Computed values

According to PET-OMat-S+D3(BJ) (machine-learned potential), Lu2IClBr4 (#1) (remark: without LO-TO splitting) has a highest-frequency Γ mode without LO–TO splitting of 236 cm^-1.
At the DFT-r2SCAN level, WRh4 (#87) (remark: without LO-TO splitting) shows a highest-frequency Γ mode without LO–TO splitting of 224 cm^-1.